Crystal; Space group; System; Functional; Result
ordered HgS0.5Se0.5; Amm2; -; rev-vdW-DF2; frequency of the lowest Γ-point optical mode (negative values denote imaginary frequencies) 17.27 1/cm
Cd2HgS3; I-4m2; +1% biaxial strain in the (001) plane; Stillinger-Weber (force field); frequency of the lowest Γ-point optical mode (negative values denote imaginary frequencies) 81.38 1/cm
cubic perovskite SrNbO3; Pm-3m; at 5 gigapascals; RPBE; frequency of the lowest Γ-point optical mode (negative values denote imaginary frequencies) 107.3 1/cm
cobalt blue (CoAl2O4); -; ε_biax = +3.6% in the (001) plane; rigid-ion Morse (force field); frequency of the lowest Γ-point optical mode (negative values denote imaginary frequencies) 174.7 1/cm
Bh CoPt; P-6m2; -; PET-OMat-S (machine-learned potential); frequency of the lowest Γ-point optical mode (negative values denote imaginary frequencies) 140.4 1/cm
CuAu-ordered Ga0.5Al0.5As; -; -; GFN1-xTB (tight binding); frequency of the lowest Γ-point optical mode (negative values denote imaginary frequencies) 56.59 1/cm
ordered Ba0.5Sr0.5TiO3; Cm; ε_biax = -2% in the (001) plane; DFT-PBEsol; frequency of the lowest Γ-point optical mode (negative values denote imaginary frequencies) 102.0 1/cm
ordered W0.5Mo0.5Se2; -; two-dimensional (2D) nanosheet, +0.75% in-plane uniaxial strain perpendicular to the shortest lattice vector; DFT-PBE; frequency of the lowest Γ-point optical mode (negative values denote imaginary frequencies) 98.95 1/cm
ordered InP0.5Sb0.5; P-4m2; -; DFT (LDA); frequency of the lowest Γ-point optical mode (negative values denote imaginary frequencies) 48.83 1/cm
Ni2SSe; P-6m2; -; PET-MAD-S 1.6 (machine-learned potential); frequency of the lowest Γ-point optical mode (negative values denote imaginary frequencies) 98.31 1/cm
ordered InSe0.5S0.5; P-6m2; +3% (0001) biaxial strain, out-of-plane dimension fixed; PBE+D3(BJ); frequency of the lowest Γ-point optical mode (negative values denote imaginary frequencies) 17.52 1/cm
Ga4AsBi3; Amm2; same cell size and shape as Ga4AsSb3; DFT-PBE; frequency of the lowest Γ-point optical mode (negative values denote imaginary frequencies) 11.67 1/cm
Al3As2Sb; P3m1; -; DFT-r2SCAN; frequency of the lowest Γ-point optical mode (negative values denote imaginary frequencies) 57.48 1/cm
rutile-type ZrO2; P42/mnm; -; DFT-PBE; frequency of the lowest Γ-point optical mode (negative values denote imaginary frequencies) 116.2 1/cm
HfGe2NbO8; C222; -; MACE-MPA-0 (machine-learned potential); frequency of the lowest Γ-point optical mode (negative values denote imaginary frequencies) 66.76 1/cm
InAuP2; P-4m2; same cell size and shape as InGaP2; PW91; frequency of the lowest Γ-point optical mode (negative values denote imaginary frequencies) 54.41 1/cm
MnCoNi6; P4/mmm; -; PET-OMat-S (machine-learned potential); frequency of the lowest Γ-point optical mode (negative values denote imaginary frequencies) 152.0 1/cm
GeSi5; P3m1; at 3 GPa; DFT-r2SCAN; frequency of the lowest Γ-point optical mode (negative values denote imaginary frequencies) 87.50 1/cm
SnGe2S3; P3m1; -; DFT-PBEsol; frequency of the lowest Γ-point optical mode (negative values denote imaginary frequencies) 49.73 1/cm
WZr3Te8; P-6m2; -; rVV10; frequency of the lowest Γ-point optical mode (negative values denote imaginary frequencies) 10.39 1/cm
ordered Ga0.5Al0.5Sb; P3m1; -; DFT-PBE; frequency of the lowest Γ-point optical mode (negative values denote imaginary frequencies) 42.61 1/cm
HgCd2STe2; P3m1; -; DFT-PBE; frequency of the lowest Γ-point optical mode (negative values denote imaginary frequencies) 21.02 1/cm
cubic perovskite strontium titanate; -; +2.4% (110) biaxial strain, out-of-plane dimension fixed; PET-OMAD-S (machine-learned potential); frequency of the lowest Γ-point optical mode (negative values denote imaginary frequencies) -197.7 1/cm
K2SnWO6; Fm-3m; -; PET-OMat-S (machine-learned potential); frequency of the lowest Γ-point optical mode (negative values denote imaginary frequencies) 124.0 1/cm
ordered ZnS0.5Te0.5; R3m; [0001] axis strained uniaxially by +0.75%; Stillinger-Weber (force field); frequency of the lowest Γ-point optical mode (negative values denote imaginary frequencies) 84.77 1/cm
B2 CoGa; -; ε_biax = +3% in the (110) plane; DFT-PBEsol; frequency of the lowest Γ-point optical mode (negative values denote imaginary frequencies) 188.2 1/cm
Ti2SiV; P4/mmm; -; PET-OMat-S (machine-learned potential); frequency of the lowest Γ-point optical mode (negative values denote imaginary frequencies) 169.2 1/cm
C54 titanium disilicide; Fddd; -; DFT-PBEsol; frequency of the lowest Γ-point optical mode (negative values denote imaginary frequencies) 188.9 1/cm
TaNbCN; P4/mmm; -; DFT-PBEsol; frequency of the lowest Γ-point optical mode (negative values denote imaginary frequencies) 125.6 1/cm
ordered Hg0.5Zn0.5Se; P3m1; -; RPBE; frequency of the lowest Γ-point optical mode (negative values denote imaginary frequencies) 34.92 1/cm
Li5NCl2; R-3m; +1.5% [1-100] uniaxial strain, lateral dimensions fixed; DFT-PBEsol; "frequency of the lowest Γ-point optical mode (negative values denote imaginary frequencies) 100.7 1/cm; average ε∞ 3.717; static refractive index n(0) averaged over directions 1.928"
Sc5InN6; Cmmm; -; SevenNet-l3i5 (machine-learned potential); frequency of the lowest Γ-point optical mode (negative values denote imaginary frequencies) 146.0 1/cm